Computed values

Calculations on Mg$_7$Ag$_2$ (P$\bar{3}$m1) with r2SCAN yield a ρλ along the worst axis of 16.3 ×10⁻¹⁶ Ω m².
Calculations on LaBeGe$_2$ (Cmcm) with r2SCAN yield a ρλ along the worst axis of 50.2 ×10⁻¹⁶ Ω m².
Calculations on Ca$_2$Zn$_5$Al$_3$ (P$\bar{4}$m2) with r2SCAN yield a ρλ along the worst axis of 14.8 ×10⁻¹⁶ Ω m².
Calculations on Y$_6$Al$_7$ (R$\bar{3}$m) with r2SCAN yield a ρλ along the worst axis of 31.6 ×10⁻¹⁶ Ω m² and a spin polarisation of the current of -16 %.